Task: estimate the RPBE on rescaled PBEsol geometries result for Cl atom adsorption on the (111) surface of cubic cobalt (Fm-3m, no. 225) (fcc-hollow adsorption of Cl midway between close-packed steps (type B, triangular microfacet), 3-fold coordinated by terrace Co, Cl–Cl spacing 7.3 Å in the step direction, unreconstructed vicinal (332) with 11.3 Å terraces).
Answer: μ(Cl) 0.1 μ_B